[DFT-PBEsol] B2 AlRu (#221), Lu_Ru, 1 of 16 replaced: substitution energy E_sub = 0.99 eV
[DFT-r2SCAN] PdZr3Hf3Sb2 (#157), neutral Pd_Sb, 27-atom host supercell, chemical potentials taken from the elemental phases: E_form = 1.78 eV
[DFT-HSE06] WV2 (#12): computed electronic band gap = 0.00 eV
[DFT-r2SCAN] sulphotsumoite (Bi3Te2S), Nb_Bi (next to 3 S), 1 of 18 replaced: net spin magnetisation per cell = 2.054 Bohr magnetons, largest single-site spin moment (m_max) = 0.946 Bohr magnetons
[HISS] ZrV4Ru5 (P4/mmm), neutral H interstitial, 40-atom cell: DOS near E_F (about ±0.4 eV) = 0.652 states/eV per atom
[DFT-HSE06] Cu2AgInCo (#63) (remark: doubtful: it includes the strain energy of another functional's geometry): mixing energy relative to CoAg2Cu2 and CoIn2Cu2 in the I4/mmm structure = -74.96 meV/atom
[DFT-PBEsol] Al4CuNi2Co (#99), neutral V_Ni (site 2 of 2), 32-atom host supercell, chemical potentials taken from the elemental phases: E_form = 1.22 eV
[WC] Be2RbF5 (#5): computed max. energy gap near E_F = 7.292 eV, computed gap between the highest occupied and lowest unoccupied levels = 7.292 eV
[DFT-r2SCAN] Sr2LaNbN4 (Pmn21), neutral Sr interstitial, 32-atom cell (remark: doubtful: the moment doesn't fit the electron count, so bands are partly filled on this k-mesh): computed max. energy gap near E_F = 1.539 eV, computed gap between the highest occupied and lowest unoccupied levels = 0.000 eV
[PET-OMAD-S (machine-learned potential)] Mg3SbAs5 (#9): S-wave velocity of the polycrystalline material = 2.394 km/s, Debye temperature derived from elastic moduli = 282.2 K
[HISS] (110)-oriented Al2SiS surface (#122), film 7.8 angstroms in thickness: computed minimum vertical band gap = 1.582 eV
[DFT-PBEsol] ReTe2, film with its surfaces parallel to the (001) planes, thickness ~13 Å, Se replacing the outermost Te atoms: work function = 4.88 eV
[rVV10] GaBNP (#12), ultrathin sheet, 5-layer-thick film: ionisation energy = 5.51 eV
[DFT-PBEsol] inverse Heusler GaCoMn2 (#216), Cd_Mn (next to 4 Co and 4 Mn), 1 of 16 replaced (remark: doubtful): DOS near E_F (about ±0.4 eV) = 0.630 states/eV per atom, spin polarisation near the Fermi level = 43.60 %, net spin magnetisation per cell = 11.11 Bohr magnetons, largest single-site spin moment (m_max) = 2.671 Bohr magnetons
[DFT-HSE06] NiIr4Mo5 (#123): computed electronic band gap = 0.00 eV
[DFT-r2SCAN] Sc6O5 (C2/m), (010) surface, 14.1 Å film: DOS near E_F (about ±0.2 eV) = 0.567 states/eV per atom